{"compound": "rhombohedral TlCsGe2I6", "space_group": "R3, No. 146", "method": "r2SCAN+rVV10", "density [g/cm^3]": 5.02, "formation energy ΔE_cp relative to the most competing phases [meV/atom]": 31, "E_coh per atom [eV/atom]": 2.67}
{"compound": "LiSnS2", "space_group": "R-3m", "method": "r2SCAN+rVV10", "density [g/cm^3]": 4.12, "formation energy ΔE_cp relative to the most competing phases [meV/atom]": 86, "E_coh per atom [eV/atom]": 3.66, "Fermi-level density of states [per eV per atom]": 0.34}
{"compound": "trigonal In2AsSeI", "space_group": "P3m1, No. 156", "method": "r2SCAN+rVV10", "density [g/cm^3]": 5.31, "formation energy ΔE_cp relative to the most competing phases [meV/atom]": 33, "E_coh per atom [eV/atom]": 3.01}
{"compound": "orthorhombic lanthanum titanium niobium oxide LaTiNbO6", "space_group": "Pna21, No. 33", "method": "DFT (LDA)", "density [g/cm^3]": 5.74}
{"compound": "tetragonal SiS4", "space_group": "I-42d, No. 122", "method": "r2SCAN+rVV10", "density [g/cm^3]": 2.17, "E_coh per atom [eV/atom]": 3.73}
{"compound": "Na2AgSbS3", "space_group": "P21/m", "method": "DFT (r2SCAN)", "density [g/cm^3]": 3.65, "formation energy ΔE_cp relative to the most competing phases [meV/atom]": 43, "E_coh per atom [eV/atom]": 3.09}
{"compound": "PrPtCd4", "space_group": "Cmcm", "method": "DFT (r2SCAN)", "density [g/cm^3]": 9.39, "formation energy ΔE_cp relative to the most competing phases [meV/atom]": 51, "Fermi-level density of states [per eV per atom]": 0.60}
{"compound": "tetragonal yttrium thallium oxide Y2Tl3O2", "space_group": "P4/nmm, No. 129", "method": "r2SCAN+rVV10", "density [g/cm^3]": 9.22, "formation energy ΔE_cp relative to the most competing phases [meV/atom]": 20, "E_coh per atom [eV/atom]": 5.04, "Fermi-level density of states [per eV per atom]": 0.28}
{"compound": "layered LiTiO2", "space_group": "R-3m", "method": "DFT (r2SCAN)", "density [g/cm^3]": 3.95, "E_coh per atom [eV/atom]": 5.82, "Fermi-level density of states [per eV per atom]": 0.269, "experiment": "LiTiO2 (Fm-3m): density 3.8 g/cm³ (powder, cubic, disordered Li and Ti)"}
{"compound": "monoclinic TaO5As", "space_group": "P21/c, No. 14", "method": "DFT (r2SCAN)", "density [g/cm^3]": 5.31, "formation energy ΔE_cp relative to the most competing phases [meV/atom]": -58, "E_coh per atom [eV/atom]": 5.80}
{"compound": "tetragonal barium bismuth antimonide BaBi2Sb", "space_group": "P4/mmm, No. 123", "method": "DFT (PBEsol)", "density [g/cm^3]": 8.95, "Fermi-level density of states [per eV per atom]": 0.52}
{"compound": "Ti2ReB6", "space_group": "P-6m2", "method": "DFT (r2SCAN)", "density [g/cm^3]": 6.99, "formation energy ΔE_cp relative to the most competing phases [meV/atom]": 246, "E_coh per atom [eV/atom]": 6.66, "Fermi-level density of states [per eV per atom]": 0.20}